Simulation summary

## In/Ta co-doped orthorhombic Pbcn Hf$_{0.5}$Zr$_{0.5}$O$_2$ with 12.5% In and 12.5% Ta on the cation sites, 0 GPa, Hf$_{12}$Zr$_{12}$In$_4$Ta$_4$O$_{64}$ quasirandom supercell, single configuration
r2SCAN+rVV10 results
mean Bader charge of In: 2.03 e
mean Bader charge of Hf: 2.74 e
mean Bader charge of Zr: 2.70 e
mean Bader charge of Ta: 3.05 e
mean Bader charge of O: -1.34 e

## In- and Nb-codoped o-HfO$_2$ (Pca2₁), In at 6.25% and Nb at 6.25% of the cation sublattice, 0 GPa, Hf$_{28}$In$_2$Nb$_2$O$_{64}$ quasirandom supercell, single configuration
r2SCAN+rVV10 results
mean Bader charge of In: 2.03 e
mean Bader charge of Hf: 2.73 e
mean Bader charge of Nb: 2.88 e
mean Bader charge of O: -1.35 e

## In-Ga-Zn-O in the amorphous phase, cation composition In:Ga:Zn = 3:1:2
DFT (r2SCAN) results
remark: a learned potential made the glass
mean Bader charge of In: 1.93 e
mean Bader charge of Ga: 1.93 e
mean Bader charge of Zn: 1.30 e
mean Bader charge of O: -1.29 e

## In-Ga-Zn-O in the amorphous phase, cation composition In:Ga:Zn = 2:3:1
DFT (r2SCAN) results
remark: a learned potential made the glass
mean Bader charge of In: 1.96 e
mean Bader charge of Ga: 1.95 e
mean Bader charge of Zn: 1.32 e
mean Bader charge of O: -1.31 e

## In- and Nb-codoped o-Hf$_{0.5}$Zr$_{0.5}$O$_2$ (Pca2₁), In at 12.5% and Nb at 12.5% of the cation sublattice, 0 GPa, Hf$_{12}$Zr$_{12}$In$_4$Nb$_4$O$_{64}$ quasirandom supercell, single configuration
r2SCAN+rVV10 results
mean Bader charge of In: 2.03 e
mean Bader charge of Hf: 2.73 e
mean Bader charge of Zr: 2.69 e
mean Bader charge of Nb: 2.88 e
mean Bader charge of O: -1.32 e

## In/Ta co-doped orthorhombic Pbcn HfO$_2$ with 12.5% In and 12.5% Ta on the cation sites, 0 GPa, Hf$_{24}$In$_4$Ta$_4$O$_{64}$ quasirandom supercell, single configuration
r2SCAN+rVV10 results
mean Bader charge of In: 2.04 e
mean Bader charge of Hf: 2.74 e
mean Bader charge of Ta: 3.05 e
mean Bader charge of O: -1.34 e

## In-Ga-Zn-O in the amorphous phase, cation composition In:Ga:Zn = 3:1:1
DFT (r2SCAN) results
remark: a learned potential made the glass
mean Bader charge of In: 1.94 e
mean Bader charge of Ga: 1.94 e
mean Bader charge of Zn: 1.31 e
mean Bader charge of O: -1.29 e

## In-Ta co-doped m-ZrO$_2$ (P21/c), 6.25 cat% In and 6.25 cat% Ta, 0 GPa, Zr$_{28}$In$_2$Ta$_2$O$_{64}$ quasirandom supercell, single configuration
r2SCAN+rVV10 results
mean Bader charge of In: 2.03 e
mean Bader charge of Zr: 2.68 e
mean Bader charge of Ta: 3.04 e
mean Bader charge of O: -1.33 e